DFT results

[GFN1-xTB (tight binding)] In3GaN4 [P3m1], -0.8% uniaxial strain along [0001]: total energy per atom referenced to zero strain = 0.378 meV per atom, uniaxial tensile stress (negative in compression) = -0.941 GPa
[MACE-MPA-0 (machine-learned potential)] N3Ru2Ta4 [#12], +1.5% biaxial strain in the (001) plane: total energy per atom referenced to zero strain = 5.607 meV per atom, mean in-plane normal stress in the tension-positive convention = 4.646 GPa
[EAM (force field)] CuAl [P-6m2], -2.25% uniaxial strain along [0001]: total energy per atom referenced to zero strain = 3.846 meV per atom, uniaxial tensile stress (negative in compression) = -4.170 GPa
[MACE-MPA-0+D3(BJ) (machine-learned potential)] H2O4Se [#19], +0.5% uniaxial strain along [010]: total energy per atom referenced to zero strain = 0.036 meV per atom, uniaxial tensile stress (negative in compression) = 0.191 GPa